DFT results

## trigonal TlBa2IrTa2O9 (P-3m1)
r2SCAN results
mass per unit volume: 9.77 g/cm3
energy above the convex hull of competing phases: 48 meV per atom
cohesive energy (E_coh): 6.24 eV per atom